Calculated properties

formula	space group	functional	result
Ba7Al(BO3)6	R-3	DFT-r2SCAN	⟨q_Bader⟩(Ba) 1.63 e; ⟨q_Bader⟩(Al) 2.61 e; ⟨q_Bader⟩(B) 2.39 e; ⟨q_Bader⟩(O) -1.58 e
Mn2CoInC	P4/mmm	DFT-r2SCAN	occupation n_3d per Mn atom 5.6; E_F-referenced center of mass of the occupied Mn 3d partial DOS -3.06 eV; occupation n_3d per Co atom 7.7; E_F-referenced center of mass of the occupied Co 3d partial DOS -2.38 eV; occupation n_5s per In atom 1.3; E_F-referenced center of mass of the occupied In 5s partial DOS -7.12 eV
Ti5Te8	C2/m	r²SCAN+rVV10	Ti 3d projected DOS at the Fermi level (states/eV per Ti atom) 0.78; Te 5s projected DOS at the Fermi level (states/eV per Te atom) 0.004; Te 5p projected DOS at the Fermi level (states/eV per Te atom) 0.082
Na2CeNpCl8	P-1	r²SCAN+U	N_v at 300 K 8.7e+20 cm^-3; energy separation to the next valence band of the same spin 0.12 eV; energy separation between the spin-up and spin-down valence-band maxima 2.53 eV